r2SCAN shifted to the HSE06 gap gives CsAuF3 in C2/m a long-wavelength index of refraction of 1.95, an ε∞ of 3.81, a n at 589 nm of 3.11, a long-wavelength birefringence of 0.506, a birefringence Δn at 589 nm of 2.433 and a photon energy at which the direct absorption coefficient reaches 1 μm⁻¹ of 2.09 eV. r2SCAN shifted to the HSE06 gap gives orthorhombic Ho₂Si₂O₇ in Pnma, #62 a long-wavelength index of refraction of 1.73, an ε∞ of 2.99, a n at 589 nm of 1.74, a long-wavelength birefringence of 0.011, a birefringence Δn at 589 nm of 0.012 and an Abbe number of 67. r2SCAN+rVV10 shifted to the HSE06 gap gives triclinic C₃₀H₂₂Cl₂N₂O₄Pt in P1̄, #2 a long-wavelength index of refraction of 1.84, an ε∞ of 3.38, a n at 589 nm of 1.90, a long-wavelength birefringence of 0.401, a birefringence Δn at 589 nm of 0.470 and an Abbe number of 16. r2SCAN shifted to the HSE06 gap gives trigonal GaCu₃BaS₄ in P3₂21, #154 a long-wavelength index of refraction of 2.56, an ε∞ of 6.53, a n at 589 nm of 2.77, a long-wavelength birefringence of 0.042, a birefringence Δn at 589 nm of 0.057 and a photon energy at which the direct absorption coefficient reaches 1 μm⁻¹ of 2.41 eV. r2SCAN shifted to the HSE06 gap predicts that orthorhombic Li₃AsO₄ in Pmn2₁, #31 has a long-wavelength index of refraction of 1.64, an ε∞ of 2.68, a n at 589 nm of 1.65, a long-wavelength birefringence of 0.005, a birefringence Δn at 589 nm of 0.005 and an Abbe number of 61. r2SCAN shifted to the HSE06 gap gives rhombohedral NbCu₃SeS₃ in R3m, #160 a long-wavelength index of refraction of 2.58, an ε∞ of 6.66, a n at 589 nm of 2.80, a long-wavelength birefringence of 0.038, a birefringence Δn at 589 nm of 0.051 and a photon energy at which the direct absorption coefficient reaches 1 μm⁻¹ of 3.06 eV. r2SCAN shifted to the HSE06 gap+SOC predicts that trigonal Bi₂Na₃Cl₉ in P321, #150 has a long-wavelength index of refraction of 1.88, an ε∞ of 3.53, a n at 589 nm of 1.97, a long-wavelength birefringence of 0.041, a birefringence Δn at 589 nm of 0.049 and an Abbe number of 11. r2SCAN+rVV10 shifted to the HSE06 gap gives trigonal Sn₂SrTe₃ in P3̄m1, #164 a long-wavelength index of refraction of 3.92, an ε∞ of 15.4, a n at 589 nm of 5.55, a long-wavelength birefringence of 0.266, a birefringence Δn at 589 nm of 0.580 and a photon energy at which the direct absorption coefficient reaches 1 μm⁻¹ of 1.32 eV. r2SCAN+rVV10 shifted to the HSE06 gap predicts that orthorhombic PuRb₂Cl₅ in Pnma, #62 has a long-wavelength index of refraction of 1.68, an ε∞ of 2.82, a n at 589 nm of 1.70, a long-wavelength birefringence of 0.012, a birefringence Δn at 589 nm of 0.017 and an Abbe number of 48. r2SCAN shifted to the HSE06 gap predicts that tetragonal Zn₄KAs₂P in P4/mmm, #123 has a long-wavelength index of refraction of 3.13, an ε∞ of 9.78, a n at 589 nm of 3.61, a long-wavelength birefringence of 0.082, a birefringence Δn at 589 nm of 0.079 and a photon energy at which the direct absorption coefficient reaches 1 μm⁻¹ of 1.89 eV. r2SCAN+rVV10 shifted to the HSE06 gap predicts that monoclinic C₅H₈F₄N₂O in C2/c, #15 has a long-wavelength index of refraction of 1.56, an ε∞ of 2.45, a n at 589 nm of 1.58, a long-wavelength birefringence of 0.050, a birefringence Δn at 589 nm of 0.052 and an Abbe number of 76. r2SCAN shifted to the HSE06 gap+SOC predicts that rhombohedral BiAc₃Rb₄S₈ in R3̄m, #166 has a long-wavelength index of refraction of 2.25, an ε∞ of 5.05, a n at 589 nm of 2.42, a long-wavelength birefringence of 0.133, a birefringence Δn at 589 nm of 0.189 and an Abbe number of 7.3. r2SCAN+rVV10 shifted to the HSE06 gap predicts that tetragonal Cs₂TeI₄Br₂ in I4/mmm, #139 has a long-wavelength index of refraction of 2.42, an ε∞ of 5.84, a n at 589 nm of 2.97, a long-wavelength birefringence of 0.276, a birefringence Δn at 589 nm of 0.697 and a photon energy at which the direct absorption coefficient reaches 1 μm⁻¹ of 2.29 eV. r2SCAN shifted to the HSE06 gap predicts that orthorhombic V₄GdEu₃O₁₆ in C222, #21 has a long-wavelength index of refraction of 1.95, an ε∞ of 3.81, a n at 589 nm of 1.99, a long-wavelength birefringence of 0.168, a birefringence Δn at 589 nm of 0.190 and an Abbe number of 31. r2SCAN shifted to the HSE06 gap+SOC predicts that monoclinic Bi₄CaS₇ in Cm, #8 has a long-wavelength index of refraction of 3.38, an ε∞ of 11.5, a n at 589 nm of 4.08, a long-wavelength birefringence of 0.351, a birefringence Δn at 589 nm of 0.439 and a photon energy at which the direct absorption coefficient reaches 1 μm⁻¹ of 1.17 eV. r2SCAN shifted to the HSE06 gap predicts that trigonal Tc₂ScO₈Cl in P3̄m1, #164 has a long-wavelength index of refraction of 2.16, an ε∞ of 4.68, a n at 589 nm of 2.28, a long-wavelength birefringence of 0.012, a birefringence Δn at 589 nm of 0.017 and an Abbe number of 12. r2SCAN shifted to the HSE06 gap gives monoclinic AgBaF₄ in C2/c, #15 a long-wavelength index of refraction of 1.66, an ε∞ of 2.76, a n at 589 nm of 1.70, a long-wavelength birefringence of 0.031, a birefringence Δn at 589 nm of 0.049 and an Abbe number of 21. r2SCAN shifted to the HSE06 gap+SOC gives Cs2TlAsF6 in Fm-3m a long-wavelength index of refraction of 1.77, an ε∞ of 3.13, a n at 589 nm of 1.83, an Abbe number of 14, a photon energy at which the direct absorption coefficient reaches 1 μm⁻¹ of 2.96 eV and a calculated absorption onset energy minus bandgap of 0.07 eV. r2SCAN shifted to the HSE06 gap predicts that triclinic Ti₃La₂O₉ in P1̄, #2 has a long-wavelength index of refraction of 2.10, an ε∞ of 4.42, a n at 589 nm of 2.15, a long-wavelength birefringence of 0.091, a birefringence Δn at 589 nm of 0.100 and an Abbe number of 29. r2SCAN shifted to the HSE06 gap predicts that monoclinic Ta₃TiLaO₁₁ in C2, #5 has a long-wavelength index of refraction of 2.15, an ε∞ of 4.61, a n at 589 nm of 2.21, a long-wavelength birefringence of 0.062, a birefringence Δn at 589 nm of 0.070 and an Abbe number of 27. r2SCAN shifted to the HSE06 gap predicts that monoclinic RuNa₃O₄ in C2/m, #12 has a long-wavelength index of refraction of 2.10, an ε∞ of 4.41, a n at 589 nm of 2.24, a long-wavelength birefringence of 0.085, a birefringence Δn at 589 nm of 0.126 and a photon energy at which the direct absorption coefficient reaches 1 μm⁻¹ of 2.66 eV. r2SCAN+rVV10 shifted to the HSE06 gap predicts that triclinic C₄H₈BF₄N₅ in P1̄, #2 has a long-wavelength index of refraction of 1.60, an ε∞ of 2.56, a n at 589 nm of 1.63, a long-wavelength birefringence of 0.334, a birefringence Δn at 589 nm of 0.368 and an Abbe number of 34. r2SCAN+U shifted to the HSE06 gap predicts that rhombohedral CrFeF₆ in R3̄, #148 has a long-wavelength index of refraction of 1.61, an ε∞ of 2.61, a n at 589 nm of 1.65, a long-wavelength birefringence of 0.015, a birefringence Δn at 589 nm of 0.019 and an Abbe number of 25. r2SCAN+rVV10 shifted to the HSE06 gap gives monoclinic CrPSeS₃ in C2/m, #12 a long-wavelength index of refraction of 2.68, an ε∞ of 7.19, a n at 589 nm of 2.98, a long-wavelength birefringence of 0.378, a birefringence Δn at 589 nm of 0.549 and a photon energy at which the direct absorption coefficient reaches 1 μm⁻¹ of 2.62 eV.